Computed values

* bare Mo(110), S atom (bonded to H and C, and to 2 Mo of the surface) of intact adsorbed MeSH, coverage 0.89 per nm²: RPBE ΔSCF on r2SCAN+rVV10 geometries (remark: its lab check passed, but had no case like this; at best metastable, as a reacted form is lower) core-level S 2p3/2 binding energy (from the Fermi level, calibrated to one measured line) 164.10 eV
* bare Ru(0001), S atom (bonded to 2 O, and to Ru of the surface) of intact adsorbed SO2, coverage 0.99 per nm²: PBEsol ΔSCF on r2SCAN+rVV10 geometries core-level S 2p3/2 binding energy (from the Fermi level, calibrated to one measured line) 164.26 eV